Calculated properties

1. Co3Ni2Ir2 (C2/m): r2SCAN electric field gradient (EFG) Vzz at nickel nuclei -0.95 ×10²¹ V/m², asymmetry parameter of the electric field gradient at Ni 0.93, magnitude of the Ni quadrupole coupling constant 3.71 MHz, highest-frequency Ni NQR line 2.10 MHz
2. USe2O7 (P-1): r²SCAN+rVV10 ΔE_hull 2 meV per atom, cohesive energy (E_coh) 4.92 eV/atom, mass per unit volume 5.06 g/cm^3, SOC-corrected formation energy -1.796 eV/atom
3. Ti2At3Cl3 (P-62m): r²SCAN+rVV10 shifted to the HSE06 gap refractive index n (λ → ∞) 2.22, ε∞ 4.92, real refractive index (589 nm) 2.42, long-wavelength birefringence 0.176, birefringence (λ = 589 nm) 0.234, direct-transition absorption onset at α = 1 × 10⁴ cm⁻¹ 2.26 eV
4. intermetallic NiRhCu3 (Cc): r2SCAN density of states at the Fermi level 0.72 per eV per atom
5. AgGaI4 (I-4): r²SCAN shifted to the HSE06 gap + SOC ordinary-ray index of refraction at a wavelength of 589 nm 2.23, n (E ∥ c, λ = 589 nm) 2.24
6. BaSi6 (barium silicide) (Cmcm): r2SCAN spectral reflectance R(λ) at 450 nm 52 %, spectral reflectance R(λ) at 550 nm 44 %, spectral reflectance R(λ) at 633 nm 40 %, spectral reflectance R(λ) at 650 nm 40 %
7. intermetallic FrHg (Cmcm): r2SCAN mean atomic volume 51 A^3/atom
8. intermetallic Ni5Cu6Zn (Cmmm): r2SCAN plasma energy 4.65 eV, root mean square (RMS) electron velocity on the Fermi surface 5.19 ×10⁵ m/s, product of resistivity and mean free path 12.1 ×10⁻¹⁶ Ω m², min. plasma freq. 4.59 eV, largest principal value of ωp 4.73 eV, resistivity–mean free path product along the best axis 12.0 ×10⁻¹⁶ Ω m²